ordered W0.5Mo0.5S0.5Se1.5 (Pmn2_1), neutral Mo-on-S antisite defect, 24-atom supercell by LDA -> total spin moment per cell 2 μB, largest single-site spin moment (m_max) 1.404 μB